First-principles data

[DFT-PBEsol] amorphous Rh35Ti65, melt-quenched (remark: a learned potential made the glass): typical distance from Rh to the nearest Rh = 2.78 Å, typical distance from Rh to the nearest Ti = 2.47 Å, typical distance from Ti to the nearest Ti = 2.73 Å
[DFT-PBEsol] RuAl in Pm-3m, rhodium atoms randomly occupying ruthenium lattice sites, 25.0 defects per 100 lattice sites, i.e. 50% of the Ru sublattice: typical distance from Rh to the nearest Rh = 2.95 Å, typical distance from Rh to the nearest Ru = 2.97 Å, typical distance from Rh to the nearest Al = 2.57 Å, typical distance from Ru to the nearest Ru = 2.98 Å, typical distance from Ru to the nearest Al = 2.55 Å, typical distance from Al to the nearest Al = 2.94 Å